{"compound": "IrCoRhAl4", "space_group": "Amm2", "system": "ε_biax = -1% in the (001) plane", "method": "r2SCAN", "longest distance from Al to its first shell of neighbours [Å]": 3.047, "strain normal to the (001) plane [%]": 0.581}
{"compound": "AlBN2", "space_group": "Pmm2", "system": "under 6 GPa pressure", "method": "r2SCAN+rVV10", "longest distance from Al to its first shell of neighbours [Å]": 1.804, "change in volume [%]": -10.41}
{"compound": "In2Al2NAs3", "space_group": "Pmm2", "system": "+1% uniaxial strain along [001]", "method": "r2SCAN", "longest distance from Al to its first shell of neighbours [Å]": 1.906, "mean transverse strain [%]": -0.333}
{"compound": "TiNbW2Al12", "space_group": "Pmmm", "system": "+0.5% [100] uniaxial strain", "method": "r2SCAN", "longest distance from Al to its first shell of neighbours [Å]": 2.865, "mean transverse strain [%]": -0.144}
{"compound": "GaAl2P3", "space_group": "Cc", "system": "+1% [100] uniaxial strain", "method": "HSE06", "longest distance from Al to its first shell of neighbours [Å]": 2.377, "mean transverse strain [%]": -0.254}
{"compound": "NiPtCuAl3", "space_group": "Pmm2", "method": "r2SCAN", "longest distance from Al to its first shell of neighbours [Å]": 2.979}
{"compound": "RhPt2AlGa", "space_group": "Cmmm", "system": "ε_biax = +2.4% in the (100) plane", "method": "r2SCAN", "longest distance from Al to its first shell of neighbours [Å]": 2.608, "strain normal to the (100) plane [%]": -2.050}
{"compound": "CoGaAl2", "space_group": "Cmcm", "method": "r2SCAN", "longest distance from Al to its first shell of neighbours [Å]": 2.421}